Simulation summary

We ran r2SCAN+U on rhombohedral CuTaO3 (copper tantalum oxide) (space group R-3) and found that its mass per unit volume is 8.27 g/cm³ and its energy relative to competing phases is 102 meV/atom.
When trigonal Na3Ca3Mg3Sb2PTe3 (space group P31m) is calculated with r²SCAN, the mass per unit volume is 3.56 g/cm³ and the cohesive energy of the solid is 3.10 eV per atom.